DFT results

[DFT-r2SCAN] La3Mn2N6 in I4/mmm: elastic stiffness constant C11 = 247 GPa, elastic stiffness constant C12 = 160 GPa, elastic stiffness constant C13 = 87.5 GPa, elastic stiffness constant C33 = 281 GPa, elastic stiffness constant C44 = 74.5 GPa, elastic stiffness constant C66 = 115 GPa
[DFT-r2SCAN] U2Re2C3 in C2/m: density of states at the Fermi level with spin-orbit coupling = 0.49 per eV per atom
[r2SCAN+rVV10] Sr(HSeO3)2 in P-1: pressure derivative of the band gap = -9.2 meV/GPa, calculated dE_g/d ln V = 0.26 eV, calculated hydrostatic deformation potential of the lowest direct gap (dE/d ln V) = -0.54 eV, bulk modulus −V(∂P/∂V) = 28.7 GPa
[r2SCAN+rVV10 shifted to the HSE06 gap] Tl3NdSb2Se6 in C2/m (remark: 4f levels left out): calculated absorption onset energy minus bandgap = 0.38 eV, threshold energy for direct absorption of 10 per micrometer = 1.85 eV, 589 nm absorption coefficient due to k-conserving transitions = 22 per μm, ideal solar cell efficiency for a 0.5 μm thick absorber with direct absorption only = 23.0 %